First-principles data

Task: estimate the HSE06 on r2SCAN+rVV10 geometries result for a freestanding (100)-oriented rutile SnO2 (P42/mnm) film 4 cation layers thick (adsorbate-free) (remark: not checked against measurements; the k-mesh can miss a band edge).
Answer: EA (bulk band edge, mean of both faces) 6.34 eV

Q: What does r2SCAN+rVV10 give for a free-standing (010) film of 8 cation layers cut from polar orthorhombic (Pca21) Hf0.5Zr0.5O2 (polar axis c, Hf and Zr in alternate planes, with 2 H2O taken up on each face per 27 Å² cell) (remark: not checked against measurements; sensitive to the arrangement of H; the k-mesh can miss a band edge)?
A: The EA (bulk band edge, mean of both faces) is 2.41 eV.

Task: estimate the r2SCAN+rVV10 result for a cubic MgO (100) slab model (rock salt, Fm-3m, 8 cation layers, no substrate) ((2×2) surface cell of 35 Å², 2 NH3 adsorbed per side) (remark: not checked against measurements; sensitive to the arrangement of H; the k-mesh can miss a band edge).
Answer: EA (bulk band edge, mean of both faces) -2.19 eV

Task: estimate the one-shot HSE06 on r2SCAN+rVV10 orbitals and geometries result for a free-standing (011) slab of monoclinic (P21/c) ZrO2 with 8 cation layers (εxx = εyy = -3%, clean slab) (remark: not checked against measurements; the k-mesh can miss a band edge).
Answer: EA (bulk band edge, mean of both faces) 2.67 eV

Q: What does r2SCAN+rVV10 give for a free-standing (001) film of 3 cation layers cut from α-PbO2-type (Pbcn) GeO2 (indexed on a 4.3 × 5.3 × 4.8 Å cell, bare) (remark: not checked against measurements; it may have no barrier to the lower form; only metastable; the k-mesh can miss a band edge)?
A: The EA (bulk band edge, mean of both faces) is 5.14 eV.

Q: What does r2SCAN+rVV10 give for a substrate-free ultrathin HfO2 film (polar orthorhombic Pmn21 parent phase, (100) orientation, 7 cation layers) (orientation given in the axes of a 3.4 × 5.1 × 3.8 Å cell, both faces clean) (remark: not checked against measurements; it may have no barrier to the lower form; only metastable; the k-mesh can miss a band edge)?
A: The EA (bulk band edge, mean of both faces) is 1.45 eV.

Task: estimate the one-shot HSE06 on r2SCAN+rVV10 orbitals and geometries result for a free-standing (112) film of 6 cation layers cut from anatase (I41/amd) TiO2 (with 1 × (O replaced by 2 Cl) on each face per 29 Å² cell) (remark: not checked against measurements; one-shot gaps come out too wide in this compound; the k-mesh can miss a band edge).
Answer: EA (bulk band edge, mean of both faces) 5.45 eV

Task: estimate the one-shot HSE06 on r2SCAN+rVV10 orbitals and geometries result for an isolated slab of 8 cation layers cleaved from bulk Fm-3m fluorite CeO2 parallel to (110) (εxx = εyy = -2%, clean slab) (remark: not checked against measurements; one-shot gaps come out too wide in this compound; the k-mesh can miss a band edge).
Answer: Eea averaged over the two sides 1.46 eV and calculated electronic band gap (counting any surface states) 4.1 eV